Computed values

| formula | system | theory | remark | min eig(P_ij), elastic dipole tensor, q = +2, E_F − E_VBM = 0 (positive for expansion) [eV] | second-largest principal value of the elastic dipole tensor P_ij at q = +2 with the Fermi level at the valence band edge (positive sign for expansion) [eV] | maximum principal elastic dipole, charge +2, E_F − E_VBM = 0 (positive for expansion) [eV] |
|---|---|---|---|---|---|---|
| monoclinic HfO2 | S(O), energetically preferred configuration in each charge state | DD-r2SCAN | not checked against measurements | 3.5 | 11.0 | 19.1 |